{"compound": "Ta2MoGa", "space_group": "P4/mmm", "system": "Al substituting for Ga, 1 in 8", "method": "PBEsol", "DOS near EF (about ±0.4 eV) [states/eV per atom]": 0.592}
{"compound": "Ca3Pt7Al2", "space_group": "C2/m", "method": "OFR2", "DOS near EF (about ±0.4 eV) [states/eV per atom]": 0.431}
{"compound": "Ba3LaAu4", "space_group": "P4/mmm", "system": "neutral lanthanum antisite on the barium site (La_Ba) (8-fold site), supercell of 32 atoms", "method": "r²SCAN", "DOS near EF (about ±0.4 eV) [states/eV per atom]": 0.742}
{"compound": "V2Cl3Br3", "space_group": "P-62m", "method": "rev-vdW-DF2", "DOS near EF (about ±0.4 eV) [states/eV per atom]": 0.619, "spin polarization near the Fermi level [%]": 82.78, "maximum spin magnetic moment on a single atom [Bohr magnetons]": 1.865}
{"compound": "AuCuInSn3", "space_group": "P3m1", "system": "neutral gold vacancy (V_Au) (next to 1 Au, 1 Cu and 6 Sn), supercell of 36 atoms", "method": "BEEF-vdW", "DOS near EF (about ±0.4 eV) [states/eV per atom]": 0.397}
{"compound": "CrIr3", "space_group": "Pm-3m", "method": "PBEsol+SOC", "DOS near EF (about ±0.4 eV) [states/eV per atom]": 0.804, "maximum spin magnetic moment on a single atom [Bohr magnetons]": 1.677, "highest atom-resolved orbital moment mL in absolute value [Bohr magnetons]": 0.053}
{"compound": "Ru5Sn7", "space_group": "I4mm", "method": "TASK", "DOS near EF (about ±0.4 eV) [states/eV per atom]": 0.622}
{"compound": "ZrW2MoN2", "space_group": "P4mm", "method": "HSE06", "DOS near EF (about ±0.4 eV) [states/eV per atom]": 0.435, "Voigt–Reuss–Hill shear modulus [GPa]": 84.17, "Hill-averaged Young's modulus [GPa]": 229.7, "elastic stiffness constant C11 [GPa]": 394.1, "elastic stiffness constant C12 [GPa]": 345.1, "elastic stiffness constant C13 [GPa]": 202.1}